ScPdSn (space group F-43m) by mBEEF -> ΔE_f -0.97 eV atom⁻¹
AgSnSb (space group F-43m), uniaxial strain ∥ [001]: +0.75% by PBEsol+D3(BJ) -> strain energy 0.115 meV atom⁻¹, σ (uniaxial, tension positive) 0.257 GPa
Rb2Li2SrP2 (space group R-3m) by DFT-PBEsol -> ΔE_f -0.60 eV atom⁻¹
Cs3AgMoWO8 (space group P3m1) by DFT-HSE06 -> computed smallest valence-to-conduction band gap at the same k-point 5.520 eV
BaAl3Si (space group I4mm) by SCAN -> ΔE_f -0.29 eV atom⁻¹
Co3NiMn4 (space group Im-3m) by DFT-HSE06 -> ΔE_f -0.12 eV atom⁻¹
Al4AsSb3 (space group I-42m) by DFT-PBEsol -> V/N 27.5 A^3/atom
Nb2S5 (space group C2/m) by DFT-r2SCAN (remark: doubtful: it relaxed to a cell whose proportions differ from the given one's by over 8%) -> m_e* 0.65 m_0